[r2SCAN+rVV10//rev-vdW-DF2] CHCCHCO* dissociation into CHCCH* and CO* on Rh(111) (remark: not checked against measurements; the slab's lower magnetic state isn't used): reaction energy (each species adsorbed separately) = -0.78 eV
[RPBE//rev-vdW-DF2] conversion of surface-bound cyclo[C(CH)CHCHCHCH] to cyclo[C(C)CHCHCHCH] by O adatoms, with OH* as co-product, on Ir(111) (remark: not checked against measurements): reaction energy (each species adsorbed separately) = 0.27 eV
[rev-vdW-DF2] CH3Cl* → CH3* + Cl* on Mo(321) (remark: not checked against measurements): reaction energy (each species adsorbed separately) = -2.74 eV
[RPBE//r2SCAN+rVV10] bare TiN(100) surface, reaction AlMe3 → C3H8Al* + H* (by C-H scission, with the H going to the surface's N; AlMe3 = trimethylaluminium), 1.16 nm² cell (remark: not checked against measurements; the product is barely a minimum): reaction energy (from the separated reactants to the adsorbed products) = 1.04 eV
[rev-vdW-DF2] the reaction cyclo[C(CH2CH3)(SiCl2)CHCHCHCH]* → cyclo[C(CH2CH3)(SiCl)CHCHCHCH]* + Cl* on Si-terminated IrSi(011) (axes b < a < c) (remark: not checked against measurements): reaction energy (each species adsorbed separately) = -0.03 eV
[RPBE//rev-vdW-DF2] CH3* → CH2* + H* on Ru(10-15) (remark: not checked against measurements): reaction energy (each species adsorbed separately) = 0.06 eV
[rev-vdW-DF2] release of N,N'-dimethylacetamidinate from adsorbed Al(Me-amd)(CH3) as Me-amd*, leaving Al(CH3)*, on Al/Ir-terminated IrAl(110), Me-amd: N,N'-dimethylacetamidinate (remark: this method puts whole depositions too far uphill): reaction energy (each species adsorbed separately) = -0.04 eV
[r2SCAN+rVV10] amorphous SiO2 with 4.1×10¹⁴ OH/cm², reaction [C2F3O2]* + MoO2Cl2 → Cl* + [C2F3O2]MoO2Cl at a full inhibitor layer of CF3COOH (bound by CF3COOH + OH* → C2O2F3* + H2O; 3.4 per nm²), less one molecule per cell,, 1.45 nm² cell (remark: not checked against measurements; one patch of a glass that a learned potential made; the slab has a lower form): reaction energy (from the separated reactants to the adsorbed products) = 0.03 eV, reaction energy (from the separated reactants to the separated products) = 0.53 eV
[optB88-vdW//rev-vdW-DF2] the reaction CH2C* → CH2* + C* on Ni-terminated δ-Ni2Si(100) (axes b < a < c) (remark: not checked against measurements): reaction energy (each species adsorbed separately) = 1.16 eV
[HSE06-D3(BJ)//r2SCAN+rVV10] amorphous Al2O3 with 7.2×10¹⁴ OH/cm², reaction O-H* + Ru(EtCp)(dmpd) → O-Ru(EtCp)* + Hdmpd (Ru(EtCp)(dmpd) = (2,4-dimethylpentadienyl)(ethylcyclopentadienyl)ruthenium), 1.11 nm² cell (remark: not checked against measurements; one patch of a glass that a learned potential made; the slab has a lower form): reaction energy (from the separated reactants to the adsorbed products) = -0.26 eV, reaction energy (from the separated reactants to the separated products) = 0.59 eV, desorption energy of the gaseous product = 0.85 eV
[rev-vdW-DF2] *SiF2I → *SiFI + *F on CoSi2(111) (Si-terminated) (remark: not checked against measurements): reaction energy (each species adsorbed separately) = 0.37 eV
[rev-vdW-DF2] the reaction HCO* → CH* + O* on Si-terminated C49-TiSi2(021) (axes a < c < b) (remark: not checked against measurements): reaction energy (each species adsorbed separately) = -1.92 eV
[RPBE//rev-vdW-DF2] cyclo[CH(SiH3)CHCHCHCH]* -> (Cp)* + SiH3* on Co/Si-terminated CoSi(100) (remark: not checked against measurements): reaction energy (each species adsorbed separately) = -0.24 eV
[rev-vdW-DF2] reaction Mo((CH3)3CN)2(N(CH3)2)(NH3)* → Mo((CH3)3CN)2(N(CH3)2)(NH2)* + H* on Mo/N-terminated β-Mo2N(001) (remark: this method puts whole depositions too far uphill; the program warned about an electronic state): reaction energy (each species adsorbed separately) = -1.46 eV
[r2SCAN+rVV10] phosphosilicate glass (PSG) with P:Si = 1:8 (Si32P4O74 model), reaction P=O + NH3 → P(NH2)-OH of one molecule with one P=O bond, at one 1.45 Å bond picked for a low transition state and for a low product, with the attacked P bonded to 4 O, and the double bond's O to 1 P (remark: this method missed its lab check on reaction energies; the glass is a bond-switching model): reaction energy (from the free gas and the empty glass, negative if favourable) = -0.03 eV
[ωB97M-V//r2SCAN+rVV10] amorphous HfO2 with 6.7×10¹⁴ OH/cm², reaction [C2H5S]* + HfCl4 → Cl* + [C2H5S]HfCl3 at a full inhibitor layer of ethanethiol (bound by EtSH + OH* → C2H5S* + H2O; 3.3 per nm²), 1.19 nm² cell (remark: not checked against measurements; in the adsorbed product the ligand only bridges to the surface; one patch of a glass that a learned potential made): reaction energy (from the separated reactants to the adsorbed products) = -1.38 eV
[r2SCAN+rVV10//rev-vdW-DF2] the reaction Al(CH3)3F* + RuF4* → Al(CH3)2F* + Ru(CH3)F4* on Al-terminated RuAl(100) (remark: this method puts whole depositions too far uphill): reaction energy (each species adsorbed separately) = 0.19 eV
[RPBE//rev-vdW-DF2] elementary step CHNH2* → CNH2* + H* on the Ru/Si-terminated (110) surface of RuSi in the CsCl structure type (remark: not checked against measurements): reaction energy (each species adsorbed separately) = 0.41 eV
[RPBE//rev-vdW-DF2] WO2Cl2* + Si* → WO2Cl* + SiCl* on W(110) (remark: this method puts whole depositions too far uphill; a pose with a barely broken bond is lower): reaction energy (each species adsorbed separately) = -0.45 eV
[optB88-vdW//rev-vdW-DF2] splitting of COOH* into CO* + OH* on the mixed nickel/silicon-terminated NiSi(111) surface (remark: not checked against measurements): reaction energy (each species adsorbed separately) = -0.76 eV
[optB88-vdW//r2SCAN+rVV10] AlN(0001) slab in which three of every four top aluminum atoms carry NH2 and the fourth carries NH3, reaction N-H* + Ru(dmbd)(CO)3 → N-Ru(CO)3(dmbd·H)* (Ru(dmbd)(CO)3 = tricarbonyl(2,3-dimethylbutadiene)ruthenium), 1.00 nm² cell (remark: not checked against measurements; includes a surface proton's move; the polar slab has an unscreened field): reaction energy (from the separated reactants to the adsorbed products) = 1.59 eV
[rev-vdW-DF2] 1,3-CHD_ads → cyclo[CH2CHCHCHCHCH]_ads + H_ads on the (0001) facet of Co, chd: 1,3-cyclohexadiene (remark: not checked against measurements): reaction energy (each species adsorbed separately) = -0.52 eV
[rev-vdW-DF2//r2SCAN+rVV10] otherwise H-covered 4H-SiC(0001), reaction SiH2(g) → SiH2* (addition to dangling bonds; one Si atom bonds to the bare site) at a bare Si atom, a neighbouring Si bears H, 0.98 nm² cell (remark: not checked against measurements; a structure isn't fully relaxed): reaction energy (from the separated reactants to the product) = -2.54 eV
[rev-vdW-DF2 on r2SCAN+rVV10 geometries] silicon oxycarbide (amorphous, 9 at% C, 0 at% H, model formula Si42C10O64), reaction Si-C + NH3 → Si-NH2 + H-C of one molecule with one Si-C bond, at one 1.89 Å bond picked as typical, with the attacked Si bonded to 2 O and 2 C, and the leaving C to 4 Si at angles of 84°, 103° and 112° to the bond (remark: the same calculation in r2SCAN+rVV10 missed its lab check on reaction energies; the glass is a bond-switching model; other bonds change too): reaction energy (from the free gas and the empty glass, negative if favourable) = 1.00 eV